First-principles data

compound; symmetry; theory; result
tetragonal Cs2PdF4; P4/mmm; DFT (r2SCAN); "in-plane electron effective mass m*ab 3.8 mₑ; electron effective mass me* along the c direction 31 mₑ"
monoclinic K3PdSc2O6; C2/m; DFT (r2SCAN); "electron effective mass along the a axis 12 mₑ; b-axis electron effective mass 20 mₑ"
orthorhombic CeEuAgTe2Se; Cmcm; r2SCAN+rVV10; "electron effective mass along the a axis 1.3 mₑ; b-axis electron effective mass 1.3 mₑ; electron effective mass me* along the c direction 2.0 mₑ"
Ca3CoRhO6; P-1; r2SCAN+U; "effective electron mass at 47° to the ab-plane normal 11 mₑ; effective mass of electrons at an angle of 41° to the crystallographic c axis 26 mₑ"
orthorhombic BaCu(PO4)F; P2_12_12_1; DFT (r2SCAN); b-axis electron effective mass 8.3 mₑ
monoclinic C20H18; C2; r2SCAN+rVV10; "b-axis electron effective mass 2.3 mₑ; effective mass of electrons at an angle of 10° to the crystallographic a axis 6.6 mₑ; effective electron mass at 10° to the ab-plane normal 8.9 mₑ"
monoclinic LaTi3O7; P2_1/m; r2SCAN+U; "b-axis electron effective mass 1.8 mₑ; effective electron mass at 6° to the ab-plane normal 12 mₑ; effective mass of electrons at an angle of 6° to the crystallographic a axis 25 mₑ"
triclinic C14H10S5; P-1; r2SCAN+rVV10; "effective electron mass at 4° to the a* axis 1.0 mₑ; electron effective mass at 2° from the b axis 3.0 mₑ; me* (⊥ ab) 38 mₑ"
monoclinic Li4MnSn2Se7; Cc; r2SCAN+rVV10; "effective mass mn* for electrons 4° away from [10−1] 0.62 mₑ; effective mass mn* for electrons 25° away from [101] 0.77 mₑ; b-axis electron effective mass 0.81 mₑ"
monoclinic K3BAs2; C2/c; r2SCAN+rVV10; "electron effective mass along [10−1] 0.38 mₑ; electron effective mass along [101] 0.88 mₑ; b-axis electron effective mass 2.0 mₑ"
trigonal Sr3TeS2; P-3m1; r2SCAN+rVV10; "in-plane electron effective mass m*ab 0.40 mₑ; electron effective mass me* along the c direction 0.42 mₑ"
NaSm3SiS7; P63; DFT (r2SCAN); "in-plane electron effective mass m*ab 1.4 mₑ; electron effective mass me* along the c direction 0.59 mₑ"
triclinic Ba2Fe7O18; P-1; r2SCAN+U; "effective mass mn* for electrons 9° away from [111] 1.2 mₑ; effective mass mn* for electrons 12° away from [1−11] 2.2 mₑ; effective mass mn* for electrons 19° away from [10−1] 9.7 mₑ"
orthorhombic Y2InSbO7; Imma; DFT (r2SCAN); "b-axis electron effective mass 0.39 mₑ; electron effective mass me* along the c direction 0.39 mₑ; electron effective mass along the a axis 0.40 mₑ"
orthorhombic PbGaO(BO3); Pnma; DFT (r2SCAN); "b-axis electron effective mass 0.47 mₑ; electron effective mass me* along the c direction 1.1 mₑ; electron effective mass along the a axis 2.1 mₑ"
orthorhombic BaLaCuS3; Pnma; DFT (r2SCAN); "b-axis electron effective mass 0.45 mₑ; electron effective mass along the a axis 0.74 mₑ; electron effective mass me* along the c direction 1.1 mₑ"
triclinic Ni5(PO4)4; P-1; r2SCAN+U; "effective mass mn* for electrons 11° away from [01−1] 12 mₑ; effective electron mass at 9° to the a* axis 44 mₑ; effective mass mn* for electrons 12° away from [011] 49 mₑ"
monoclinic KC6OF5·2H2O; C2/c; r2SCAN+rVV10; "effective mass of electrons at an angle of 10° to the crystallographic a axis 0.63 mₑ; effective electron mass at 10° to the ab-plane normal 0.76 mₑ; b-axis electron effective mass 0.90 mₑ"
Na2CrTi2S6; C2/m; DFT (r2SCAN); "effective mass of electrons at an angle of 5° to the crystallographic a axis 0.53 mₑ; b-axis electron effective mass 1.4 mₑ; effective electron mass at 5° to the ab-plane normal 2.6 mₑ"
monoclinic Tl3YPu2Se6; C2/m; r2SCAN+rVV10; "electron effective mass along the a axis 6.1 mₑ; me* (⊥ ab) 29 mₑ; b-axis electron effective mass 38 mₑ"
chalcopyrite GaAlN2; -; DFT (r2SCAN); "in-plane electron effective mass m*ab 0.27 mₑ; electron effective mass me* along the c direction 0.27 mₑ"
orthorhombic NH4BH4; Pma2; r2SCAN+rVV10; "b-axis electron effective mass 0.51 mₑ; electron effective mass along the a axis 0.54 mₑ; electron effective mass me* along the c direction 0.62 mₑ"
scheelite-type ScVO4; -; DFT (r2SCAN); "in-plane electron effective mass m*ab 2.8 mₑ; electron effective mass me* along the c direction 26 mₑ"
Hg3USe2Cl6; C2/m; r2SCAN+rVV10; "effective electron mass at 2° to the a* axis 0.61 mₑ; effective mass of electrons at an angle of 2° to the crystallographic c axis 1.3 mₑ; b-axis electron effective mass 1.7 mₑ"